When Rb2ZrBr5Cl in I4mm is calculated with MS1 (remark: doubtful), the m_e* is 1.90 m_e.

We ran r²SCAN on Ge4 S2 Se3 Sn1 in #160 (remark: doubtful) and found that its calculated smallest valence-to-conduction band gap at the same k-point is 0.280 eV.